First-principles data

1. amorphous SiO2 with 4.1 OH per nm², reaction [C2H3O2]* + Hf(OtBu)4 → OtBu* + [C2H3O2]Hf(OtBu)3 (Hf(OtBu)4 = tetrakis(tert-butoxo)hafnium) at a full inhibitor layer of acetic acid (bound by AcOH + OH* → C2H3O2* + H2O; 3.4 per nm²), 1.45 nm² cell: rev-vdW-DF2//r²SCAN+rVV10 (remark: not checked against measurements; an unconfirmed saddle; one patch of a glass that a learned potential made; the slab has a lower form) TS energy relative to separated reactants 0.22 eV, energy barrier with respect to the adsorbed state 1.22 eV